First-principles data

Task: estimate the DFT (PBE) result for substitutional magnesium on the potassium site in cubic K$_{2}$TaNbO$_{6}$ (space group Fm$\bar{3}$m) (1 in 6) (remark: doubtful).
Answer: theoretical largest gap near E$_{F}$ 1.786 eV
Measurements on undoped KTa0.5Nb0.5O3 (alloy) find a band gap of 3.6 eV.

Q: What does PBE+D3(BJ) give for a sheet of WMo2S6 (space group Cm) (2 layers)?
A: The m$_{h}$* (harmonic average over directions) is 1.057 m₀.

Task: estimate the r2SCAN meta-GGA result for the tetragonal CaPd$_{2}$Si$_{2}$ (100) surface (space group I4/mmm) (8.3 Å film).
Answer: work function Φ 4.17 eV

Task: estimate the PBE+D3(BJ) result for NbWMo2S8 (space group Pmm2).
Answer: unit-cell edge length a 3.189 Å, b-axis length 11.95 Å and lattice constant c 5.530 Å

Task: estimate the HSE06@PBE result for the rock-salt barium sulphide (001) surface (16.1 Å film).
Answer: theoretical lowest direct band-gap energy E$_{dir}$ 3.016 eV
Experiment gives bulk BaS (NaCl type, Fm-3m) a smallest direct gap of 3.94 eV (single crystal, 2 K, direct gap at X point).

Task: estimate the HSE06@PBE result for the orthorhombic GeSiO$_{4}$ (110) surface (space group C222$_{1}$) (5.1 Å film).
Answer: theoretical bandgap 5.98 eV

Task: estimate the PW91 result for LaIr2As2 (space group P4/nmm).
Answer: density of states within about 0.2 eV of the Fermi energy 0.578 states/eV per atom

Task: estimate the AM05 result for the orthorhombic HgZn$_{4}$Se$_{4}$Te (100) surface (space group Imm2) (8.4 Å film) (remark: doubtful: it includes the strain energy of another functional's geometry).
Answer: surface energy σ 0.30 J/m²

Task: estimate the DFT (PBE) result for the rhombohedral CdZnO$_{2}$ (11$\bar{2}$0) surface (space group R3m) (3.4 Å film).
Answer: ionisation energy 5.54 eV

Task: estimate the PET-MAD-S 1.6 (machine-learned potential) result for the (110) surface of Nb3W (space group Fm-3m) (9.2 Å film).
Answer: surface energy σ 2.46 J/m²

Task: estimate the DFT-LDA result for a nanosheet of trigonal titanium(IV) sulfide (space group P$\bar{3}$m1) (4 layers).
Answer: work function Φ 6.07 eV

Task: estimate the r2SCAN+rVV10 result for the hexagonal titanium(II) sulfide (11$\bar{2}$0) surface (space group P$\bar{6}$m2) (4.9 Å film).
Answer: density of states within about 0.2 eV of the Fermi energy 0.916 states/eV per atom